Within DFT-r2SCAN, Fe₃CoB₄ (Pm) is found to have an energy of formation of -0.24 eV/atom. Experimentally, V2O3 (R-3c) has a formation enthalpy of -1219.6 kJ/mol (rhombohedral, 298 K). corundum-type V2O3 (R-3c) was studied in DFT-HSE06, where its energy of formation equals -2.77 eV/atom. FeCo₃Al₂ (P4/mmm) was studied in DFT-r2SCAN, where its energy of formation equals -0.42 eV/atom. Within DFT-r2SCAN, Fe2AlB2 (Cmmm) is found to have an energy of formation of -0.31 eV/atom.